1. IrV (P4/mmm), cell parameters taken from VNi: revTPSS calculated electronic band gap 0.00 eV
2. TiAs2O6Cl2 (P-3): SevenNet-l3i5+D3(BJ) (machine-learned potential) highest Γ-point phonon frequency of the simulation cell 895.5 cm^-1
3. Mo3WS6Te2 (P3m1): r²SCAN (remark: doubtful: it includes the strain energy of another functional's geometry) ΔH_f -0.71 eV atom⁻¹
4. Co4NbTa3Ge4 (P-43m), +1% uniaxial strain parallel to [110]: rVV10 volume 16.0 Å^3/atom
5. K2AcScSe4 (P2/m): PBEsol volume 29.5 Å^3/atom
6. TaWMoN3 (R3): r²SCAN+D3(BJ)-ATM average DOS within approximately ±0.2 eV of the Fermi level 0.474 states/eV per atom
7. L12 Ir3Hf: HISS average DOS within approximately ±0.2 eV of the Fermi level 0.411 states/eV per atom, average v_F 6.656 10⁵ m/s
8. Au2CdGeTe4 (I-42m): PET-MAD-S 1.6 (machine-learned potential) (remark: without LO-TO splitting) highest phonon wavenumber at q = 0 (without LO–TO splitting) 204 cm^-1
9. chalcopyrite cadmium tin diarsenide: SCAN+rVV10 ΔH_f -0.12 eV atom⁻¹ [measured: formation enthalpy = -60.7 kJ/mol]
10. Be4Cd2SOTe4 (C2): LDA (remark: doubtful) orientationally averaged effective hole mass (harmonic average) 0.274 m_0
11. CoSrO6I (P312), cell parameters taken from SrRhO6I: BLYP calculated electronic band gap 0.32 eV
12. MoTi3 (Cmcm): PBEsol bulk elastic modulus 144 GPa